Calculations on beta-MoB in Cmcm (+1.6% biaxial strain in the (001) plane, other dimensions held) with HSE06 hybrid DFT yield a calculated band gap of 0.00 eV. Measurements on unstrained MoB (β, Cmcm) find a band gap of 0 eV (metallic, no gap).